Calculated properties

r²SCAN+rVV10 with HSE06 band edges run on orthorhombic CaAg(010) on an orthorhombic Cu2MgSiSe4(110) substrate (remark: this method failed a lab check: a barrier's change between two metals on one substrate) finished: electron barrier = 0.17 eV, hole barrier = 1.94 eV
r²SCAN with hybrid band edges run on a-Ga0.6Mg0.4O1.11N0.12/GaN (remark: a learned potential made the glass; this method failed a lab check: barrier for electrons) finished: electron barrier = 0.54 eV
r²SCAN with HSE06 band edges run on interface between Nb2AlC and GaN(10-10) (remark: this method failed its lab check) finished: electron barrier = 0.73 eV, hole barrier = 2.42 eV
r²SCAN with HSE06 band edges run on interface between TaSi2 and Si(100), with segregated H (remark: this method failed its lab check) finished: electron barrier = 0.53 eV, hole barrier = 0.59 eV
r2SCAN run on B in place of Si at the interface of Ti3SiC2(0001) on 4H-SiC(0001), 3.05×10¹⁴ per cm² (remark: the cell has a built-in field; a lone dopant may differ; an idealized interface; this method failed its lab check on Si and Ge) finished: electron barrier = 0.93 eV, hole barrier = 1.67 eV
r²SCAN with HSE06 band edges run on interface between Gd3Si5 and Si(100), with segregated B (remark: this method failed its lab check; 4f levels left out) finished: electron barrier = 0.27 eV, hole barrier = 0.85 eV
r²SCAN+rVV10 with HSE06 band edges run on cubic TiW(111) [bcc (111)] on a hexagonal YSF(0001) substrate (remark: this method failed a lab check: a barrier's change between two metals on one substrate) finished: electron barrier = 0.75 eV, hole barrier = 2.78 eV
r²SCAN+rVV10 with HSE06 band edges run on AuAl2(111)/1L MoSe2 junction (remark: this method failed a lab check: a barrier's change between two contacts, against spectra) finished: electron barrier = 0.653 eV, hole barrier = 1.152 eV
r²SCAN+rVV10 with HSE06 band edges run on orthorhombic CaTi2O4(001) on a hexagonal MoSe2(0001) substrate (remark: this method failed a lab check: a barrier's change between two metals on one substrate) finished: electron barrier = 0.46 eV, hole barrier = 0.94 eV
r²SCAN with HSE06 band edges run on ZrRu on 6H-SiC(0001) (remark: this method failed its lab check) finished: electron barrier = 1.05 eV, hole barrier = 1.86 eV
r²SCAN+rVV10 with HSE06 band edges run on Fm-3m GdSb(100) on P-3m1 ZrS2(0001) (remark: this method failed a lab check: a barrier's change between two metals on one substrate; 4f levels left out) finished: electron barrier = 0.22 eV, hole barrier = 1.45 eV
HSE06 run on substitutional Te on the Si site at the C54-TiSi2(010)/Si(001) interface, 1.35×10¹⁴/cm² (remark: a nearly equal site gives another shift; an idealized interface; the same calculation in r2SCAN failed its lab check) finished: electron barrier = 0.36 eV, hole barrier = 0.79 eV